compound & symmetry & case & method & remark & result \\
\hline
Ga2Al3P3As2 & R3m & - & PBEsol & without LO-TO splitting & highest-frequency Γ mode without LO–TO splitting 445 cm⁻¹ \\
Hf3ZrTi2Au3Cu3 & Cmm2 & - & r2SCAN+SOC & - & DOS near E_F (about ±0.4 eV) 0.506 states/eV per atom \\
ScIn4N5 & I-4m2 & - & PBEsol & - & mean atomic volume 15.2 Å3/atom \\
hexagonal HfNbCAl & No. 186 & - & LDA & - & DOS near E_F (about ±0.2 eV) 0.289 states/eV per atom \\
shirokshinite (KNaMg₂Si₄O₁₀F₂) & - & -1.5% [100] uniaxial strain & r²SCAN & - & lowest optical-branch frequency at the BZ center (negative for an imaginary mode) 81.01 cm⁻¹; ⟨ε_∞⟩ 2.369; zero-frequency electronic refractive index (directional average) 1.539 \\
orthorhombic Fr₂Mn₂BrCl₅ & No. 38 & +0.8% [100] uniaxial strain & PBEsol & not the ground state & mean atomic volume 29.4 Å3/atom \\
B2 VRu & No. 221 & - & r²SCAN & - & formation energy per atom -0.29 eV atom⁻¹ \\
HfNi3 & Pm-3m & - & PBEsol & - & lowest optical-branch frequency at the BZ center (negative for an imaginary mode) 148.3 cm⁻¹ \\